{"compound": "Sr3Ga2O6", "space_group": "#139", "method": "HSE06 with spin-orbit coupling where it matters, at 300 K", "density of states effective mass for electrons mde with the HSE06 hybrid functional [m_e]": 0.44}
{"compound": "Sr(10-11) grown on RuAl2(001)", "method": "r2SCAN+rVV10", "shortest nearest-neighbor distance across the interface [Å]": 2.83, "interface dipole potential [eV]": -2.08}
{"compound": "Mn4FeCo3", "space_group": "Immm", "system": "(013) surface", "method": "r2SCAN", "surface energy σ [J/m²]": 2.2}
{"compound": "YTaO4(11-1) grown on SrGeO3(10-1)", "method": "r2SCAN+rVV10", "work of separation (WoS) [J/m²]": 1.18, "shortest nearest-neighbor distance across the interface [Å]": 1.84, "interface dipole potential [eV]": 0.652}
{"compound": "P-4m2 InGaP2(100) [zincblende (110)] on P4/nmm Bi2OS2(001), fit 2", "method": "r2SCAN+rVV10", "work of separation (WoS) [J/m²]": 0.581, "shortest nearest-neighbor distance across the interface [Å]": 2.73, "interface dipole potential [eV]": 0.375}
{"compound": "vertical ZnPS3/MoSeTe heterostructure of monolayers", "method": "r2SCAN+rVV10 with HSE06 band edges", "remark": "this method failed a lab check: barrier for holes", "hole barrier from the bottom layer into the top layer [eV]": 1.82}
{"compound": "ScNi2(111) grown on PrPt2(111)", "method": "r2SCAN+rVV10", "work of separation (WoS) [J/m²]": 3.61, "shortest nearest-neighbor distance across the interface [Å]": 2.67, "contact potential difference V_CPD [eV]": -0.265}
{"compound": "CdF2(110)/Ta3N5(001) interface", "method": "r2SCAN+rVV10 with HSE06 band edges", "hole barrier from the film into the substrate [eV]": -2.64, "electron barrier from the substrate into the film [eV]": 0.347}